Simulation summary

O vacancy with added H and F near the interface of orthorhombic Hf0.5Zr0.5O2(100) on amorphous SiO2, 0.3 Å into the orthorhombic Hf0.5Zr0.5O2 from interface 1 by r2SCAN meta-GGA (remark: one site in one model; not checked against measurements) → binding energy (positive if bound) relative to a free H atom and a free F atom (Fermi level at mid-gap of orthorhombic Hf0.5Zr0.5O2) 7.45 eV, binding energy (positive if bound) relative to a free H atom and a free F atom (Fermi level at the CBM of orthorhombic Hf0.5Zr0.5O2) 7.99 eV